First-principles data

Calculations on amorphous B–Zn–O (28.7 at.% B, 14.1 at.% Zn and 57.2 at.% O) with r²SCAN (remark: a learned potential made the glass) yield a static relative permittivity ε_r of 6.70.

With r²SCAN, we obtain for amorphous SiAsSbSe (atomic ratio Si:As:Sb:Se = 37:28:5:30) (remark: a learned potential made the glass) a static relative permittivity ε_r of 10.9.

With r²SCAN, we obtain for amorphous Hf40La36Zr24 oxide (remark: a learned potential made the glass) a static relative permittivity ε_r of 20.8.

Calculations on amorphous In31.8Zn6.6Ga2.9O58.7 with r²SCAN (remark: a learned potential made the glass) yield a static relative permittivity ε_r of 15.7.

With r²SCAN, we obtain for amorphous Mg–Zn–Sn–In–O (13 at.% Mg, 13 at.% Zn, 9.9 at.% Sn, 7.3 at.% In and 56.8 at.% O) (remark: a learned potential made the glass) a static relative permittivity ε_r of 14.0.

Calculations on amorphous Zn21.7In16.9Sn4.8O56.6 with r²SCAN (remark: a learned potential made the glass) yield a static relative permittivity ε_r of 15.3.

With r²SCAN, we obtain for amorphous Sn15.1Zn14.3In10.4O60.2 (remark: a learned potential made the glass) a static relative permittivity ε_r of 15.6.

Calculations on amorphous Si–Al–B–Ca–O (14.5 at.% Si, 9.9 at.% Al, 8 at.% B, 5.7 at.% Ca and 61.8 at.% O) with r²SCAN (remark: a learned potential made the glass) yield a static relative permittivity ε_r of 5.95.

Calculations on amorphous Hf54Ti33Ta13 oxide with r²SCAN (remark: a learned potential made the glass) yield a static relative permittivity ε_r of 23.2.

Calculations on amorphous InGeTe (atomic ratio In:Ge:Te = 12:17:71) with r²SCAN (remark: a learned potential made the glass) yield a static relative permittivity ε_r of 32.5.

With r²SCAN, we obtain for amorphous GaAsSe (atomic ratio Ga:As:Se = 27:40:33) (remark: a learned potential made the glass) a static relative permittivity ε_r of 14.7.

Calculations on amorphous Ti–Nb–Si–Ta–O (10.4 at.% Ti, 9.7 at.% Nb, 9.4 at.% Si, 1.9 at.% Ta and 68.6 at.% O) with r²SCAN (remark: a learned potential made the glass) yield a static relative permittivity ε_r of 13.3.